Relaxed structures from a DFT study of SiH3(NMe2) adsorbed on a free monolayer of MoSe2

They can include metastable forms and reference structures, such as a clean host or a free molecule. Learned potentials proposed many of the starting structures, and made any amorphous part.

A slab (C2H9Mo16NSe32Si), relaxed in r2SCAN+rVV10 with the first atom held:
61
Lattice="13.2216 0 0 -6.6108 11.4502 0 0 0 24" pbc="T T F"
Se 1.653 0.954 5
Se 4.959 0.954 4.998
Se 8.264 0.953 5
Se 11.569 0.954 4.998
Se -0.001 3.816 4.998
Se 3.307 3.815 4.998
Se 6.612 3.816 4.999
Se 9.916 3.816 4.999
Se -1.654 6.679 4.998
Se 1.653 6.68 4.995
Se 4.96 6.678 4.997
Se 8.264 6.679 4.999
Se -3.306 9.541 4.999
Se 0.001 9.542 4.997
Se 3.305 9.542 4.997
Se 6.612 9.541 4.999
Mo 0 1.908 6.656
Mo 3.306 1.908 6.655
Mo 6.611 1.908 6.655
Mo 9.917 1.908 6.655
Mo -1.652 4.771 6.655
Mo 1.653 4.77 6.651
Mo 4.959 4.771 6.655
Mo 8.264 4.77 6.656
Mo -3.305 7.633 6.655
Mo -0.001 7.634 6.652
Mo 3.307 7.634 6.652
Mo 6.612 7.633 6.655
Mo -4.958 10.496 6.656
Mo -1.652 10.496 6.653
Mo 1.653 10.494 6.658
Mo 4.958 10.496 6.653
Se 1.653 0.954 8.312
Se 4.959 0.952 8.312
Se 8.264 0.956 8.311
Se 11.569 0.952 8.312
Se 0.002 3.818 8.311
Se 3.305 3.818 8.311
Se 6.611 3.816 8.312
Se 9.917 3.816 8.312
Se -1.652 6.679 8.311
Se 1.653 6.68 8.304
Se 4.959 6.679 8.311
Se 8.264 6.679 8.312
Se -3.303 9.542 8.312
Se -0.001 9.539 8.31
Se 3.308 9.539 8.31
Se 6.61 9.542 8.312
H 0.444 6.985 11.043
H 2.877 6.984 11.037
H 0.437 10.948 11.24
H 2.887 10.947 11.233
H -0.43 8.479 11.403
H 3.754 8.479 11.39
N 1.662 8.657 11.4
C 0.453 7.891 11.66
C 2.872 7.891 11.653
Si 1.663 10.334 11.807
H 0.367 7.579 12.712
H 2.964 7.579 12.705
H 1.667 10.6 13.278
